DFT results

formula  space group  functional  remark  calculated band-gap energy [eV]
orthorhombic CsTbCdTe3  Cmcm, no. 63  HSE06  4f levels left out  2.18